{"compound": "Sr2Ca2P2O", "space_group": "I4/mmm, #139", "system": "conduction-band electrons", "method": "r²SCAN + spin-orbit coupling", "Seebeck coefficient S at room temperature and doping concentration 1e+18 cm⁻³ [uV/K]": -362, "Seebeck coefficient S at room temperature and doping concentration 1e+19 cm⁻³ [uV/K]": -177, "Seebeck coefficient S at room temperature and doping concentration 1e+20 cm⁻³ [uV/K]": -53}
{"compound": "Sr6ZrO8", "space_group": "Fm-3m", "system": "holes", "method": "r²SCAN + spin-orbit coupling", "Seebeck coefficient S at room temperature and doping concentration 1e+18 cm⁻³ [uV/K]": 771, "Seebeck coefficient S at room temperature and doping concentration 1e+19 cm⁻³ [uV/K]": 572, "Seebeck coefficient S at room temperature and doping concentration 1e+20 cm⁻³ [uV/K]": 375, "Seebeck coefficient S at room temperature and doping concentration 1e+21 cm⁻³ [uV/K]": 182}
{"compound": "monoclinic InSe", "space_group": "C2/m", "system": "electrons", "method": "HSE06 + spin-orbit coupling", "Seebeck coefficient S at room temperature and doping concentration 1e+18 cm⁻³ [uV/K]": -412, "Seebeck coefficient S at room temperature and doping concentration 1e+19 cm⁻³ [uV/K]": -224, "Seebeck coefficient S at room temperature and doping concentration 1e+20 cm⁻³ [uV/K]": -89, "Seebeck coefficient S at room temperature and doping concentration 1e+21 cm⁻³ [uV/K]": -49}
{"compound": "Ba2TeSe5", "space_group": "Cm, #8", "system": "conduction-band electrons", "method": "HSE06 + spin-orbit coupling", "Seebeck coefficient S at room temperature and doping concentration 1e+18 cm⁻³ [uV/K]": -384, "Seebeck coefficient S at room temperature and doping concentration 1e+19 cm⁻³ [uV/K]": -194, "Seebeck coefficient S at room temperature and doping concentration 1e+20 cm⁻³ [uV/K]": -73, "Seebeck coefficient S at room temperature and doping concentration 1e+21 cm⁻³ [uV/K]": -52}
{"compound": "scandium(III) hydride (ScH3)", "space_group": "Fm-3m, #225", "system": "holes", "method": "r²SCAN + spin-orbit coupling", "remark": "The undoped crystal's own electrons and holes change the coefficient by 10 μV/K or more up to 10²¹ per cm³ at 300 K, up to 10²¹ at 600 K and up to 10²¹ at 900 K, and the second set's often at heavier doping and lower temperature too. Those values, of which some even have their sign reversed, hang on the overlap, and on giving electrons and holes the same relaxation time. r2SCAN can close a real gap. HSE06 gives these bands no gap", "Seebeck coefficient S at room temperature and doping concentration 1e+18 cm⁻³ [uV/K]": -7, "Seebeck coefficient S at room temperature and doping concentration 1e+19 cm⁻³ [uV/K]": -7, "Seebeck coefficient S at room temperature and doping concentration 1e+20 cm⁻³ [uV/K]": -7, "Seebeck coefficient S at room temperature and doping concentration 1e+21 cm⁻³ [uV/K]": -2}
{"compound": "BaSrAs6", "space_group": "Cm", "system": "electrons", "method": "r²SCAN + spin-orbit coupling", "remark": "The undoped crystal's own electrons and holes change the coefficient by 10 μV/K or more up to 10²⁰ per cm³ at 300 K, up to 10²⁰ at 600 K and up to 10²⁰ at 900 K, and the second set's often at heavier doping and lower temperature too. Those values, of which some even have their sign reversed, hang on the overlap, and on giving electrons and holes the same relaxation time. r2SCAN can close a real gap. HSE06 gives these bands a gap of 0.03 eV", "Seebeck coefficient S at room temperature and doping concentration 1e+18 cm⁻³ [uV/K]": 12, "Seebeck coefficient S at room temperature and doping concentration 1e+19 cm⁻³ [uV/K]": 10, "Seebeck coefficient S at room temperature and doping concentration 1e+20 cm⁻³ [uV/K]": -14, "Seebeck coefficient S at room temperature and doping concentration 1e+21 cm⁻³ [uV/K]": -40}
{"compound": "Sc(H2PO4)3", "space_group": "R3c", "system": "holes", "method": "r²SCAN + spin-orbit coupling", "remark": "The holes are so heavy that they may hop rather than move in bands, which the calculation assumes", "Seebeck coefficient S at room temperature and doping concentration 1e+18 cm⁻³ [uV/K]": 709, "Seebeck coefficient S at room temperature and doping concentration 1e+19 cm⁻³ [uV/K]": 511, "Seebeck coefficient S at room temperature and doping concentration 1e+20 cm⁻³ [uV/K]": 314, "Seebeck coefficient S at room temperature and doping concentration 1e+21 cm⁻³ [uV/K]": 123}
{"compound": "PtSeO3", "space_group": "P2_1/m, #11", "system": "conduction-band electrons", "method": "r²SCAN + spin-orbit coupling", "Seebeck coefficient S at room temperature and doping concentration 1e+18 cm⁻³ [uV/K]": -649, "Seebeck coefficient S at room temperature and doping concentration 1e+19 cm⁻³ [uV/K]": -451, "Seebeck coefficient S at room temperature and doping concentration 1e+20 cm⁻³ [uV/K]": -258, "Seebeck coefficient S at room temperature and doping concentration 1e+21 cm⁻³ [uV/K]": -97}
{"compound": "C4H6N11NaO2", "space_group": "C2/c", "system": "electrons", "method": "r²SCAN + spin-orbit coupling", "Seebeck coefficient S at room temperature and doping concentration 1e+18 cm⁻³ [uV/K]": -701, "Seebeck coefficient S at room temperature and doping concentration 1e+19 cm⁻³ [uV/K]": -503, "Seebeck coefficient S at room temperature and doping concentration 1e+20 cm⁻³ [uV/K]": -306, "Seebeck coefficient S at room temperature and doping concentration 1e+21 cm⁻³ [uV/K]": -118}
{"compound": "inverse spinel magnesium orthostannate", "space_group": "Imma, #74", "system": "conduction-band electrons", "method": "r²SCAN + spin-orbit coupling", "Seebeck coefficient S at room temperature and doping concentration 1e+18 cm⁻³ [uV/K]": -351, "Seebeck coefficient S at room temperature and doping concentration 1e+19 cm⁻³ [uV/K]": -166, "Seebeck coefficient S at room temperature and doping concentration 1e+20 cm⁻³ [uV/K]": -47}
{"compound": "ZrSnO4", "space_group": "I4_1/a, #88", "system": "conduction-band electrons", "method": "r²SCAN + spin-orbit coupling", "Seebeck coefficient S at room temperature and doping concentration 1e+18 cm⁻³ [uV/K]": -408, "Seebeck coefficient S at room temperature and doping concentration 1e+19 cm⁻³ [uV/K]": -217, "Seebeck coefficient S at room temperature and doping concentration 1e+20 cm⁻³ [uV/K]": -72, "Seebeck coefficient S at room temperature and doping concentration 1e+21 cm⁻³ [uV/K]": -44}
{"compound": "Ca4NF5", "space_group": "Immm, #71", "system": "conduction-band electrons", "method": "HSE06 + spin-orbit coupling", "Seebeck coefficient S at room temperature and doping concentration 1e+18 cm⁻³ [uV/K]": -412, "Seebeck coefficient S at room temperature and doping concentration 1e+19 cm⁻³ [uV/K]": -220, "Seebeck coefficient S at room temperature and doping concentration 1e+20 cm⁻³ [uV/K]": -73}
{"compound": "K3(B12H12)I", "space_group": "R-3m, #166", "system": "holes", "method": "HSE06 + spin-orbit coupling", "Seebeck coefficient S at room temperature and doping concentration 1e+18 cm⁻³ [uV/K]": 705, "Seebeck coefficient S at room temperature and doping concentration 1e+19 cm⁻³ [uV/K]": 507, "Seebeck coefficient S at room temperature and doping concentration 1e+20 cm⁻³ [uV/K]": 309, "Seebeck coefficient S at room temperature and doping concentration 1e+21 cm⁻³ [uV/K]": 109}
{"compound": "wurtzite cadmium(II) selenide", "system": "conduction-band electrons", "method": "r²SCAN + spin-orbit coupling", "Seebeck coefficient S at room temperature and doping concentration 1e+18 cm⁻³ [uV/K]": -208, "Seebeck coefficient S at room temperature and doping concentration 1e+19 cm⁻³ [uV/K]": -69}
{"compound": "ZnBe3Te4", "space_group": "P-43m", "system": "electrons", "method": "r²SCAN + spin-orbit coupling", "Seebeck coefficient S at room temperature and doping concentration 1e+18 cm⁻³ [uV/K]": -356, "Seebeck coefficient S at room temperature and doping concentration 1e+19 cm⁻³ [uV/K]": -179, "Seebeck coefficient S at room temperature and doping concentration 1e+20 cm⁻³ [uV/K]": -111, "Seebeck coefficient S at room temperature and doping concentration 1e+21 cm⁻³ [uV/K]": -46}
{"compound": "Na2MgB4N4H20", "space_group": "I4_1/a, #88", "system": "conduction-band electrons", "method": "HSE06 + spin-orbit coupling", "Seebeck coefficient S at room temperature and doping concentration 1e+18 cm⁻³ [uV/K]": -521, "Seebeck coefficient S at room temperature and doping concentration 1e+19 cm⁻³ [uV/K]": -325, "Seebeck coefficient S at room temperature and doping concentration 1e+20 cm⁻³ [uV/K]": -146, "Seebeck coefficient S at room temperature and doping concentration 1e+21 cm⁻³ [uV/K]": -35}
{"compound": "Cu3AsO4", "space_group": "I-42m", "system": "electrons", "method": "HSE06 + spin-orbit coupling", "Seebeck coefficient S at room temperature and doping concentration 1e+18 cm⁻³ [uV/K]": -343, "Seebeck coefficient S at room temperature and doping concentration 1e+19 cm⁻³ [uV/K]": -160, "Seebeck coefficient S at room temperature and doping concentration 1e+20 cm⁻³ [uV/K]": -45}
{"compound": "PrAuGe", "space_group": "P6_3mc, #186", "system": "conduction-band electrons", "method": "HSE", "Seebeck coefficient S at room temperature and doping concentration 1e+18 cm⁻³ [uV/K]": -10, "Seebeck coefficient S at room temperature and doping concentration 1e+19 cm⁻³ [uV/K]": -10, "Seebeck coefficient S at room temperature and doping concentration 1e+20 cm⁻³ [uV/K]": -11, "Seebeck coefficient S at room temperature and doping concentration 1e+21 cm⁻³ [uV/K]": -18}
{"compound": "potassium yttrium borohydride (KY(BH4)4)", "space_group": "Cmcm, #63", "system": "holes", "method": "HSE06 + spin-orbit coupling", "Seebeck coefficient S at room temperature and doping concentration 1e+18 cm⁻³ [uV/K]": 686, "Seebeck coefficient S at room temperature and doping concentration 1e+19 cm⁻³ [uV/K]": 488, "Seebeck coefficient S at room temperature and doping concentration 1e+20 cm⁻³ [uV/K]": 297, "Seebeck coefficient S at room temperature and doping concentration 1e+21 cm⁻³ [uV/K]": 134}
{"compound": "AlWO4", "space_group": "C2/m", "system": "electrons", "method": "HSE06 + spin-orbit coupling", "Seebeck coefficient S at room temperature and doping concentration 1e+18 cm⁻³ [uV/K]": -731, "Seebeck coefficient S at room temperature and doping concentration 1e+19 cm⁻³ [uV/K]": -532, "Seebeck coefficient S at room temperature and doping concentration 1e+20 cm⁻³ [uV/K]": -334, "Seebeck coefficient S at room temperature and doping concentration 1e+21 cm⁻³ [uV/K]": -137}
{"compound": "CsAuTe", "space_group": "Pmma, #51", "system": "conduction-band electrons", "method": "HSE06 + spin-orbit coupling", "Seebeck coefficient S at room temperature and doping concentration 1e+18 cm⁻³ [uV/K]": -381, "Seebeck coefficient S at room temperature and doping concentration 1e+19 cm⁻³ [uV/K]": -191, "Seebeck coefficient S at room temperature and doping concentration 1e+20 cm⁻³ [uV/K]": -55}
{"compound": "samarium oxide bromide (SmOBr)", "space_group": "P4/nmm, #129", "system": "conduction-band electrons", "method": "HSE", "Seebeck coefficient S at room temperature and doping concentration 1e+18 cm⁻³ [uV/K]": -444, "Seebeck coefficient S at room temperature and doping concentration 1e+19 cm⁻³ [uV/K]": -250, "Seebeck coefficient S at room temperature and doping concentration 1e+20 cm⁻³ [uV/K]": -91, "Seebeck coefficient S at room temperature and doping concentration 1e+21 cm⁻³ [uV/K]": -89}
{"compound": "BiIrS", "space_group": "P213", "system": "holes", "method": "r²SCAN + spin-orbit coupling", "remark": "The undoped crystal's own electrons and holes change the coefficient by 10 μV/K or more up to 10¹⁹ per cm³ at 900 K, and the second set's often at heavier doping and lower temperature too. Those values hang on the gap, and on giving electrons and holes the same relaxation time. r2SCAN usually makes a gap too narrow. HSE06 gives these bands a gap of 1.20 eV", "Seebeck coefficient S at room temperature and doping concentration 1e+18 cm⁻³ [uV/K]": 536, "Seebeck coefficient S at room temperature and doping concentration 1e+19 cm⁻³ [uV/K]": 340, "Seebeck coefficient S at room temperature and doping concentration 1e+20 cm⁻³ [uV/K]": 160, "Seebeck coefficient S at room temperature and doping concentration 1e+21 cm⁻³ [uV/K]": 47}
{"compound": "half-Heusler TiPtSn", "space_group": "F-43m", "system": "holes", "method": "r²SCAN + spin-orbit coupling", "remark": "The undoped crystal's own electrons and holes change the coefficient by 10 μV/K or more up to 10¹⁸ per cm³ at 600 K and up to 10¹⁹ at 900 K, and the second set's often at heavier doping and lower temperature too. Those values hang on the gap, and on giving electrons and holes the same relaxation time", "Seebeck coefficient S at room temperature and doping concentration 1e+18 cm⁻³ [uV/K]": 607, "Seebeck coefficient S at room temperature and doping concentration 1e+19 cm⁻³ [uV/K]": 410, "Seebeck coefficient S at room temperature and doping concentration 1e+20 cm⁻³ [uV/K]": 219, "Seebeck coefficient S at room temperature and doping concentration 1e+21 cm⁻³ [uV/K]": 73}
{"compound": "γ′-GaSe", "space_group": "R-3m", "system": "electrons", "method": "r²SCAN + spin-orbit coupling", "Seebeck coefficient S at room temperature and doping concentration 1e+18 cm⁻³ [uV/K]": -284, "Seebeck coefficient S at room temperature and doping concentration 1e+19 cm⁻³ [uV/K]": -160, "Seebeck coefficient S at room temperature and doping concentration 1e+20 cm⁻³ [uV/K]": -89, "Seebeck coefficient S at room temperature and doping concentration 1e+21 cm⁻³ [uV/K]": -45}
{"compound": "Ba2CuO2F", "space_group": "R-3m, #166", "system": "conduction-band electrons", "method": "HSE06 + spin-orbit coupling", "Seebeck coefficient S at room temperature and doping concentration 1e+18 cm⁻³ [uV/K]": -632, "Seebeck coefficient S at room temperature and doping concentration 1e+19 cm⁻³ [uV/K]": -434, "Seebeck coefficient S at room temperature and doping concentration 1e+20 cm⁻³ [uV/K]": -239, "Seebeck coefficient S at room temperature and doping concentration 1e+21 cm⁻³ [uV/K]": -78}
{"compound": "Ag2BiScS4", "space_group": "P2/m", "system": "electrons", "method": "HSE06 + spin-orbit coupling", "Seebeck coefficient S at room temperature and doping concentration 1e+18 cm⁻³ [uV/K]": -440, "Seebeck coefficient S at room temperature and doping concentration 1e+19 cm⁻³ [uV/K]": -251, "Seebeck coefficient S at room temperature and doping concentration 1e+20 cm⁻³ [uV/K]": -117, "Seebeck coefficient S at room temperature and doping concentration 1e+21 cm⁻³ [uV/K]": -55}
{"compound": "BaIr4S8", "space_group": "C2/m", "system": "holes", "method": "HSE06 + spin-orbit coupling", "Seebeck coefficient S at room temperature and doping concentration 1e+18 cm⁻³ [uV/K]": 602, "Seebeck coefficient S at room temperature and doping concentration 1e+19 cm⁻³ [uV/K]": 406, "Seebeck coefficient S at room temperature and doping concentration 1e+20 cm⁻³ [uV/K]": 228, "Seebeck coefficient S at room temperature and doping concentration 1e+21 cm⁻³ [uV/K]": 87}
{"compound": "YGaO3", "space_group": "C2/c, #15", "system": "conduction-band electrons", "method": "HSE06 + spin-orbit coupling", "Seebeck coefficient S at room temperature and doping concentration 1e+18 cm⁻³ [uV/K]": -382, "Seebeck coefficient S at room temperature and doping concentration 1e+19 cm⁻³ [uV/K]": -193, "Seebeck coefficient S at room temperature and doping concentration 1e+20 cm⁻³ [uV/K]": -59}
{"compound": "beta-NaCaAlF6", "system": "holes", "method": "HSE06 + spin-orbit coupling", "remark": "The holes are so heavy that they may hop rather than move in bands, which the calculation assumes", "Seebeck coefficient S at room temperature and doping concentration 1e+18 cm⁻³ [uV/K]": 828, "Seebeck coefficient S at room temperature and doping concentration 1e+19 cm⁻³ [uV/K]": 630, "Seebeck coefficient S at room temperature and doping concentration 1e+20 cm⁻³ [uV/K]": 431, "Seebeck coefficient S at room temperature and doping concentration 1e+21 cm⁻³ [uV/K]": 231}
{"compound": "Al2SiO", "space_group": "I-42d, #122", "system": "conduction-band electrons", "method": "r²SCAN + spin-orbit coupling", "remark": "The undoped crystal's own electrons and holes change the coefficient by 10 μV/K or more up to 10²⁰ per cm³ at 300 K, up to 10²⁰ at 600 K and up to 10²⁰ at 900 K, and the second set's often at heavier doping and lower temperature too. Those values, of which some even have their sign reversed, hang on the overlap, and on giving electrons and holes the same relaxation time. r2SCAN can close a real gap. HSE06 gives these bands no gap", "Seebeck coefficient S at room temperature and doping concentration 1e+18 cm⁻³ [uV/K]": 18, "Seebeck coefficient S at room temperature and doping concentration 1e+19 cm⁻³ [uV/K]": 18, "Seebeck coefficient S at room temperature and doping concentration 1e+20 cm⁻³ [uV/K]": 12, "Seebeck coefficient S at room temperature and doping concentration 1e+21 cm⁻³ [uV/K]": -15}
{"compound": "Cs2TlBiF6", "space_group": "Fm-3m, #225", "system": "conduction-band electrons", "method": "r²SCAN + spin-orbit coupling", "Seebeck coefficient S at room temperature and doping concentration 1e+18 cm⁻³ [uV/K]": -391, "Seebeck coefficient S at room temperature and doping concentration 1e+19 cm⁻³ [uV/K]": -202, "Seebeck coefficient S at room temperature and doping concentration 1e+20 cm⁻³ [uV/K]": -65}